DFT results

* InGaZnO$_4$ (amorphous, bare surface), C atom (in C4H10Al; bonded to 3 H and C; C-C 1.53 Å) of reacted AlEt3 (split into C4H10Al (on O) and C2H5 (on Ga)), surface coverage 0.86 nm⁻²: r²SCAN+rVV10 (remark: one small patch, and a learned potential made the glass; other products may be lower) min. C-H bond distance 1.09 Å, longest C-H bond distance 1.10 Å, Δz above the uppermost heavy atom of the adsorbate-free surface 0.3 Å
* α-cristobalite SiO$_2$(101) with a single-silanol density of 4.9 nm⁻², band of the umbrella of SiH3 bonded to O (mixed with the Si-O stretch of O bonded to Hf and Si; antisymmetric Hf-O stretch of O bonded to Hf and Si; the higher in wavenumber of 2 such; one mode per cell) at the reacting site after the step Hf-O-H* + SiH3(NiPr2) → Hf-O-SiH3* + HNiPr2 (earlier: HfCl4 binds at O-H and loses Cl as HCl, then H2O replaces the grafted group's Cl with OH, releasing HCl (three times)), cell area 1.6 nm²: GGA-PBEsol (remark: such values missed their lab check in r2SCAN+rVV10; the product may have lower forms) harmonic normal-mode frequency 1002 1/cm